Calculated properties

ωB97X-D3(BJ) run on transition state of the gas-phase ligand exchange Ni(CH2CHCH2)Cp + SiF4 → NiCpF + SiF3CH2CHCH2, step 2 of 2 on the singlet surface (remark: spin-contaminated) finished: imag. freq. (abs. value) = 55 cm^-1, sum of Hirshfeld charges on the atoms of the first reactant = 0.32 e, magnitude of the net spin population on the first reactant's atoms = 0.02
B3LYP-D4/C-PCM run on second transition state in the aqueous cleavage of the Zn-O bond of Zn(OH)(H2O)2-OIn(OH)2(H2O) (a cluster model of an oxide of In, Ga, Zn or Sn, such as IGZO or ITO) by F⁻, 3 further explicit waters, etchant at 1 mol/L, a path on which the metal first binds the new group; at this point: Zn-O breaks finished: unsigned wavenumber of the imaginary mode = 105 cm^-1
ωB97X-D3(BJ) run on the transition state of the gas-phase ligand exchange SiHCl3 + Si(CH3)3(N(CH3)2) → SiHCl2N(CH3)2 + SiCl(CH3)3, singlet path finished: imag. freq. (abs. value) = 136 cm^-1, sum of Hirshfeld charges on the atoms of the first reactant = -0.17 e
ωB97X-D3(BJ) run on transition state of the gas-phase silylation MoH2Cp2 + SiHCl3 → MoH(SiCl3)Cp2 + H2, singlet PES finished: imag. freq. (abs. value) = 457 cm^-1, length of the extra hydrogen-silicon bond connecting the two reaction partners = 1.87 Å, Mayer bond order of the extra hydrogen–silicon bond connecting the two reactant fragments = 0.28, sum of Hirshfeld charges on the atoms of the first reactant = 0.23 e
ωB97X-D3(BJ) run on transition state of the gas-phase ligand exchange Ir(hfac)(CO)2 + BH3 → IrH(CO)2 + BH2OC(CF3)(CHC(CF3)(O)), singlet path, step 1 of 2; hfac: hexafluoroacetylacetonate finished: imag. freq. (abs. value) = 103 cm^-1, sum of Hirshfeld charges on the atoms of the first reactant = 0.27 e
ωB97X-D3(BJ) run on transition state of the gas-phase abstraction Ni(EtCp)2 + CH3 → Ni(cyclo[C(CHCH3)CHCHCHCH])(EtCp) + CH4, on the doublet potential energy surface (remark: spin-contaminated) finished: imag. freq. (abs. value) = 1406 cm^-1, sum of Hirshfeld charges on the atoms of the first reactant = 0.02 e, net spin population on the first reactant fragment = 1.58
ωB97X-D3(BJ) run on the transition state of the gas-phase protolysis Ru(acac)3 + HCl → Ru(acac)2Cl + Hacac, doublet path; Hacac: acetylacetone (enol), acac: acetylacetonate finished: imag. freq. (abs. value) = 152 cm^-1, sum of Hirshfeld charges on the atoms of the first reactant = 0.30 e, net spin population on the first reactant fragment = 0.97
ωB97X-D3(BJ) run on gas-phase silyl-transfer TS leading from the reactants Ga(CH₃)₃ and Si₂Cl₆ to the products Ga(SiCl₃)(CH₃)₂ and SiCl₃CH₃, singlet PES finished: imag. freq. (abs. value) = 129 cm^-1, length of the extra gallium-chlorine bond connecting the two reaction partners = 2.56 Å, Mayer bond order of the extra gallium–chlorine bond connecting the two reactant fragments = 0.32, sum of Hirshfeld charges on the atoms of the first reactant = 0.13 e
ωB97X-D3(BJ) run on transition state of the gas-phase ligand exchange Si(CH3)4 + SiH3N(CH3)2 → Si(CH3)3(N(CH3)2) + SiH3CH3, singlet PES finished: imag. freq. (abs. value) = 230 cm^-1, sum of Hirshfeld charges on the atoms of the first reactant = -0.20 e
ωB97X-D3(BJ) run on gas-phase addition TS for RuOF₄ + HI → Ru(OH)F₄I, singlet PES (remark: spin-contaminated) finished: imag. freq. (abs. value) = 1509 cm^-1, sum of Hirshfeld charges on the atoms of the first reactant = -0.20 e, magnitude of the net spin population on the first reactant's atoms = 0.00
ωB97X-D3(BJ) run on transition state of the gas-phase ligand exchange SiH3N(CH3)2 + Ga(CH3)3 → SiH2(CH3)(N(CH3)2) + GaH(CH3)2, singlet PES finished: imag. freq. (abs. value) = 195 cm^-1, length of the extra silicon-gallium bond connecting the two reaction partners = 2.61 Å, Mayer bond order of the extra silicon–gallium bond connecting the two reactant fragments = 0.27, sum of Hirshfeld charges on the atoms of the first reactant = -0.02 e
ωB97X-D3(BJ) run on MoO₂(CH₃O)Cl + CH₃OH → MoO₂(CH₃O)₂ + HCl protolysis transition state in the gas phase, singlet PES finished: imag. freq. (abs. value) = 625 cm^-1, sum of Hirshfeld charges on the atoms of the first reactant = -0.06 e
ωB97X-D3(BJ) run on transition state of the gas-phase protolysis ScCp3 + CH3OH → Sc(CH3O)Cp2 + CpH, singlet PES finished: imag. freq. (abs. value) = 1187 cm^-1, sum of Hirshfeld charges on the atoms of the first reactant = 0.06 e
ωB97X-D3(BJ) run on AlF₃ + SiH(CH₃)₃ → AlHF₂ + SiF(CH₃)₃ ligand-exchange transition state in the gas phase, singlet PES finished: imag. freq. (abs. value) = 222 cm^-1, length of the extra aluminum-silicon bond connecting the two reaction partners = 2.79 Å, Mayer bond order of the extra aluminum–silicon bond connecting the two reactant fragments = 0.18, sum of Hirshfeld charges on the atoms of the first reactant = -0.18 e
ωB97X-D3(BJ) run on transition state of the gas-phase reaction MoH2Cp2 + SiH(NH2)3 → MoH3Cp + Si(NH2)3(cyclo[CHCHCHCHCH]), triplet path; second reactant: a molecular model of a hydride on nitride; surface modeled: silicon nitride (remark: another of the model's groups binds in the highest saddle, which may lie too low) finished: imag. freq. (abs. value) = 213 cm^-1, length of the extra molybdenum-silicon bond connecting the two reaction partners = 3.24 Å, Mayer bond order of the extra molybdenum–silicon bond connecting the two reactant fragments = 0.16, sum of Hirshfeld charges on the atoms of the first reactant = -0.01 e, net spin population on the first reactant fragment = 1.92
ωB97X-D3(BJ) run on saddle point for the gas-phase Ti(CH₃)Cl₃ + O → Ti(CH₂)Cl₃ + OH abstraction reaction, S = 1 pathway finished: imag. freq. (abs. value) = 1686 cm^-1, sum of Hirshfeld charges on the atoms of the first reactant = 0.10 e, net spin population on the first reactant fragment = 0.54
ωB97X-D3(BJ) run on TS for gas-phase activation of GeH₄ by MoCl₄ via oxidative addition to form MoH(GeH₃)Cl₄, singlet PES finished: imag. freq. (abs. value) = 73 cm^-1, sum of Hirshfeld charges on the atoms of the first reactant = -0.04 e
ωB97X-D3(BJ) run on transition state of the gas-phase protolysis Rh(EtCp)(chd) + PH3 → Rh(PH2)(chd) + EtCpH, singlet path; EtCpH: 1-ethylcyclopentadiene, chd: 1,3-cyclohexadiene finished: imag. freq. (abs. value) = 1248 cm^-1, sum of Hirshfeld charges on the atoms of the first reactant = 0.03 e